{"compound": "diamond-cubic germanium", "system": "substitutional Si atom adjacent to a H interstitial, at the measured lattice, charge -1, atom: Ge with 1 Si at 2.39 Å and 3 Ge at 2.44 to 2.45 Å, 2.4 Å from the defect", "method": "r2SCAN", "ground-state q_Bader(Ge) [e]": -0.11, "change in Ge Bader charge relative to the perfect crystal [e]": -0.11}